Simulation summary

Calculations on an O atom (bonded to 2 In and 2 Ga; to 2 In and 1 Ga without the defect; 3.18 Å from the defect) at interstitial H (charge -1; as a hydroxyl; nearest metals Ga at 2.4 Å, Zn at 2.8 Å, In at 2.9 Å, Ga at 3.0 Å and Ga at 3.2 Å) in low-density amorphous InGaZnO<sub>4</sub> (5.24 g/cm³) with r²SCAN (remark: such values missed their lab check; a learned potential made the glass; it may ionize in a larger cell; metals trap two of the electrons, and in HSE06 such forms are almost never as stable as charge +1; includes a lasting rearrangement of the glass) yield a ¹⁷O quadrupolar coupling constant C_Q of 3.08 MHz and an electric-field-gradient (EFG) asymmetry η of 0.63.